{"formula": "Bi4SnTe7", "sg": "No. 164", "case": "temperature: 300 K", "xc": "r2SCAN+rVV10", "50% quantile of the κL-weighted phonon frequency distribution for a 100 nm grain size [cm^-1]": 31, "90% quantile of the κL-weighted phonon frequency distribution for a 100 nm grain size [cm^-1]": 96}
{"formula": "VGe2", "sg": "No. 180", "xc": "r2SCAN", "one-dimensional r.m.s. amplitude of vibration of vanadium atoms at 298 K [Å]": 0.062, "one-dimensional r.m.s. amplitude of vibration of germanium atoms at 298 K [Å]": 0.069}
{"formula": "Pb5ZrTi4O15", "sg": "No. 35", "xc": "r2SCAN", "average LO phonon energy [meV]": 60}
{"formula": "WTe2", "sg": "No. 160", "xc": "HSE06 + spin-orbit coupling", "intrinsic charge-carrier density (ni, 600 K) [per cm³]": 8.2e+15, "intrinsic charge-carrier density (ni, 900 K) [per cm³]": 3.8e+17}
{"formula": "BZT (Ba3ZnTa2O9)", "case": "temperature: 300 K", "xc": "r2SCAN", "50% quantile of the κL-weighted phonon frequency distribution for a 100 nm grain size [cm^-1]": 109, "90% quantile of the κL-weighted phonon frequency distribution for a 100 nm grain size [cm^-1]": 353}
{"formula": "BiTeS", "sg": "C2/m", "xc": "r2SCAN+rVV10", "volume per atom [Å³/atom]": 30.4}
{"formula": "MnGeO3", "sg": "C2/c", "case": "at 600 K", "xc": "r2SCAN+U", "50% quantile of the κL-weighted phonon frequency distribution for a 100 nm grain size [cm^-1]": 75, "90% quantile of the κL-weighted phonon frequency distribution for a 100 nm grain size [cm^-1]": 235}
{"formula": "elpasolite K2NaCuF6", "xc": "r2SCAN", "Cu–F nearest-neighbor distance [Å]": 1.89, "Na–F nearest-neighbor distance [Å]": 2.21, "K–F nearest-neighbor distance [Å]": 2.90}